Computed values

When a nanosheet of MoSe$_2$ is calculated with PBE, the electron affinity is 3.9 eV. When a nanosheet of Pt$_2$SSe$_3$ is calculated with LDA (remark: doubtful), the electron affinity is 4.2 eV. When a nanosheet of Cu$_2$ReBr$_6$ is calculated with PBEsol, the electron affinity is 4.9 eV. We ran PBE on a two-dimensional structure of ordered PdTe0.5Se0.5S (+2% biaxial strain in its plane) (remark: doubtful) and found that its electron affinity is 4.4 eV. We ran HSE06 on a nanosheet of SnBr$_2$ and found that its electron affinity is 4.0 eV. We ran PBE on a nanosheet of BiI$_3$ and found that its electron affinity is 4.0 eV. When a nanosheet of MoW$_3$S$_2$Se$_6$ (under an in-plane biaxial strain of +3%) is calculated with PW91 (remark: doubtful), the electron affinity is 4.1 eV. When a nanosheet of WMoSe$_4$ (under an in-plane biaxial strain of +3%) is calculated with HSE03, the electron affinity is 4.0 eV. When a nanosheet of WSeTe (under an in-plane biaxial strain of -2%) is calculated with PBEsol (remark: doubtful), the electron affinity is 3.9 eV. We ran PBE+D3(BJ) on a nanosheet of Sb$_2$S$_3$ and found that its electron affinity is 5.2 eV. When a nanosheet of TiBr$_2$ (using the ZrBr$_2$ cell parameters) is calculated with PBEsol, the electron affinity is 4.1 eV. When a nanosheet of In$_3$Ga$_3$S$_2$Se$_4$ is calculated with PBE, the electron affinity is 3.9 eV.